crystal  space group  case  method  remark  result
FrRbMnF5  Pmmm, #47  -  r2SCAN+rVV10  -  formation energy per atom -3.1 eV atom⁻¹
Sr4Te3  R-3m  -2.4% uniaxial strain along [1-100], other dimensions held  MACE-MPA-0+D3(BJ) (machine-learned potential)  -  strain-induced change in total energy 2.974 meV/atom; tension-positive uniaxial stress -1.008 GPa
TiSiO4  Cmmm, #65  -  HSE12s  -  calculated E_gap 3.0 eV
ordered ZrSe1.5Te0.5  C2/m, #12  ε_[010] = +0.5%, uniaxial  r2SCAN+D3(BJ)  -  calculated E_gap 0.2 eV
stannite Cu2ZnGeS4  I-42m, #121  +3% strain along the [001] axis, no transverse cell relaxation  DFT (PBEsol)  doubtful: the gap is so narrow that the bands may be inverted  harmonic mean of the directional hole effective masses 0.203 m₀
CaVSe3  Pnma, #62  -  HSE06 hybrid DFT  -  net magnetic moment μ 0.2 μ_B/atom
RbNiF6  R-3m, #166  -  optPBE-vdW  -  formation energy per atom -1.8 eV atom⁻¹
Rh7Al  Fm-3m, #225  biaxial ε∥ = -2.25%, (001) plane  r2SCAN meta-GGA  -  density 11.59 g/cm^3; mean nearest-neighbour (NN) spacing 2.625 Å; min. Rh–1NN distance 2.625 Å; maximum first-shell Rh–neighbour separation r_max 2.686 Å; out-of-plane strain normal to (001) 2.258 %